Compound & Case & Functional & Remark & Result \\
\hline
bare CoSi$_{2}$(111) slab whose topmost trilayer is Si–Co–Si & surface Si atom (bonded to 3 Co and 2 Si, and to Cl of the adsorbate; level with the adsorbate-free surface's top heavy atom; one of 2 alike) beside intact adsorbed MoCl5, surface concentration Γ = 0.91 nm⁻² & r2SCAN ΔSCF on r2SCAN+rVV10 geometries & its lab check passed, but had no case like this; at best metastable, as a reacted form is lower & core-level Si 2p3/2 binding energy (from the Fermi level, calibrated to one measured line) 99.15 eV; core-level Si 2p3/2 binding-energy shift (relative to the substrate's own line) -0.24 eV; initial-state part of the Si 2p3/2 shift (relative to the substrate's own line) 0.04 eV; final-state (screening) part of the Si 2p3/2 shift (relative to the substrate's own line) -0.28 eV \\
surface reaction AlCl3* → AlCl2* + Cl* on aluminum-terminated Al3Ti(110) precovered with 3.6 N(CH3)2/nm² & surface cell area 1.4 nm² & harmonic transition-state theory on optB88-vdW//rev-vdW-DF2 & the same calculation in rev-vdW-DF2 missed its lab check on clean surfaces' barriers; the barrier may be too high, as the path starts above the reactants' lowest state; may be too fast, as any rise to the separated fragments isn't counted & log10 of the forward rate constant in s⁻¹ (200 °C) -0.3; log10 of the forward rate constant in s⁻¹ (300 °C) 2.0; log10 of the forward rate constant in s⁻¹ (400 °C) 3.7; log10 of the reaction probability per collision from the gas (300 °C, if the layer doesn't block it) -0.4 \\
zinc-blende Si$_{0.5}$Ge$_{0.5}$ & Mn in an interstitial position, an ordered alloy, charge +1, spin 2, about C3v symmetry, nucleus: Ge with 4 Si at 2.40 Å, 4.8 Å from the atom with the most spin & DFT-HSE06 & the isotropic part lacks core polarization & principal ⁷³Ge hyperfine value (smallest in size) 2.44 MHz; principal ⁷³Ge hyperfine value (middle in size) 2.63 MHz; principal ⁷³Ge hyperfine value (largest in size) 2.63 MHz \\
the reaction H2O* → OH* + H* on Rh(211) precovered with 5.6 Cl per nm² & 1.07 nm² cell & r2SCAN+rVV10//rev-vdW-DF2 & the same calculation in rev-vdW-DF2 missed its lab check on clean surfaces' barriers; the slab's lower magnetic state isn't used & activation barrier from the adsorbed reactant 1.23 eV; reverse activation barrier from the separately adsorbed products 0.80 eV; energy of the transition state relative to the gas-phase reactant 0.31 eV; energy of the transition state less that on the clean surface, both relative to the gas 0.46 eV \\
Ta-doped HfS$_{2}$ (P3̅m1), 4.17% Ta_Hf, 6.2×10²⁰ cm⁻³ & bulk layered crystal, periodic neutral dopants, undoped r2SCAN+rVV10 lattice, site symmetry -3m, no SOC & r2SCAN on r2SCAN+rVV10 geometries & not checked against measurements; another form is close in energy, and other methods may prefer it; its carriers are neither clearly free nor bound; the conduction band edge is ill-defined & shift on doping of the lowest level into which the conduction band edge splits (majority spin) -0.322 eV; spectral weight of the lowest level into which the conduction band edge splits (majority spin) 17 %; shift on doping of the second-lowest level into which the conduction band edge splits (majority spin) -0.123 eV; spectral weight of the second-lowest level into which the conduction band edge splits (majority spin) 50 %; shift on doping of the third-lowest level into which the conduction band edge splits (majority spin) 0.087 eV; spectral weight of the third-lowest level into which the conduction band edge splits (majority spin) 25 % \\
amorphous phase of ZrSiO$_{4}$ & reaction Si-O + NH3 → Si-NH2 + H-O of one molecule with one Si-O bond, attack on Si with 4 O ligands, at one bond of length 1.67 Å selected for a low TS, leaving O attached to 1 Si and 2 Zr at 98° and 105° relative to the bond & r2SCAN+rVV10 & barely checked against measurements; a learned potential made the glass; other bonds change too; probably about 0.2 eV too low, to judge by coupled cluster on molecules; the search is unsure in glasses with a metal; includes the molecule's move from another atom, where it may react more easily; a higher saddle may lie on the way & activation barrier (from the molecule's lowest state beside the bond) 1.17 eV \\
In-Ga-Zn oxide (amorphous, 1:2:1 metal atomic ratio) & Ga atom (bonded to 4 O; 2.41 Å from the defect) at interstitial H (charge -1; as a hydroxyl; nearest metals Ga at 2.3 Å, Ga at 2.4 Å, In at 2.5 Å, Ga at 2.6 Å and In at 2.9 Å) & HSE06 on r2SCAN geometries & such values missed their lab check; a learned potential made the glass; metals trap two of the electrons, and in HSE06 such forms are almost never as stable as charge +1; includes a lasting rearrangement of the glass & quadrupole coupling C_Q of ⁷¹Ga -16.5 MHz \\
the reactant complex of the gas-phase ligand exchange Ga(C2H5)3 + SiCl(CH3)3 → Ga(C2H5)2Cl + Si(CH2CH3)(CH3)3 & singlet & PW6B95-D3(BJ)//ωB97X-D3(BJ) & not checked against measurements & enthalpy at 298 K relative to the separated reactants -31.0 kJ/mol \\